HSE06 gives S on N's site next to a vacancy of Ga in wurtzite GaN [P63mc] (charge 0, spin 1, about C1 symmetry, nucleus: Ga with 4 N at 1.92 to 1.95 Å, 1.93 Å from the atom with the most spin) (remark: the isotropic part lacks core polarization) a principal ⁶⁹Ga hyperfine value (smallest in size) of -49.9 MHz, a principal ⁶⁹Ga hyperfine value (middle in size) of -51.0 MHz and a principal ⁶⁹Ga hyperfine value (largest in size) of -51.8 MHz.